Calculations on Co3 Fe1 V2 [C2] ((001) in-plane biaxial strain of +1.5%) with DFT (PBEsol) yield an atomic volume of 11.2 Å3/atom.